Computed values

Formula & Space group & System & Method & WF [eV] \\
\hline
Mg-Hf-Ni-Cu compound MgHfNiCu & #216 & (110) surface plane, 4.4 Å thick layer & SG4 & 3.74 \\